low-density non-crystalline InGaZnO4 (mass density 5.53 g/cm³), H atom (neighbours In at 1.99 Å (which has 4 O), In at 2.00 Å (5 O); nearest O at 2.48 and 2.65 Å) at interstitial H (charge -1; as H on metal; nearest metals In at 2.0 Å, In at 2.0 Å, Zn at 2.4 Å, Zn at 2.9 Å and In at 3.1 Å) / HSE06 on r2SCAN geometries (remark: such values missed their lab check, which had only other elements; a learned potential made the glass; usually not the lowest form at this charge) / ²H quadrupolar coupling constant (C_Q): 0.029 MHz / quadrupolar asymmetry: 0.83